Computed values

Crystal & Symmetry & Functional & Result \\
\hline
monoclinic RbCdScSe$_3$ & P2$_1$/m & r²SCAN+rVV10 & m$_e$* along b 0.42 mₑ; electron effective mass at 3° from the a axis 1.5 mₑ; effective electron mass at 3° to the ab-plane normal 16 mₑ \\
triclinic C$_7$H$_7$N$_3$OS & P$\bar{1}$ & r²SCAN+rVV10 & average C Bader charge 0.41 e; average H Bader charge 0.13 e; average O Bader charge -1.24 e; average N Bader charge -0.94 e; average S Bader charge 0.25 e \\